{"compound": "dissociative electron ionisation of isolated Ru(CO)(PH3) (products: Ru(PH3), CO⁺, 2 e⁻)", "method": "CCSD(T)//ωB97X-D3(BJ)", "remark": "not checked against measurements; a ground state's spin is unsure; a species has a lower, rearranged form", "thermodynamic threshold energy at 0 K [eV]": 16.05}
{"compound": "the gas-phase dissociative electron attachment e⁻ + SbI3 → SbI2 + I⁻", "method": "B2GP-PLYP-D3(BJ)//ωB97X-D3(BJ)", "remark": "not checked against measurements", "thermodynamic threshold energy at 0 K [eV]": -0.83}
{"compound": "electron-impact polar dissociation of GaO gas to O⁻ + Ga⁺", "method": "B2GP-PLYP-D3(BJ)//ωB97X-D3(BJ)", "remark": "not checked against measurements", "thermodynamic threshold energy at 0 K [eV]": 8.56}
{"compound": "dissociative electron ionisation of an isolated YCl2Br molecule into YCl2⁺, atomic bromine and 2 outgoing electrons", "method": "B2GP-PLYP-D3(BJ)//ωB97X-D3(BJ)", "remark": "not checked against measurements", "thermodynamic threshold energy at 0 K [eV]": 11.24}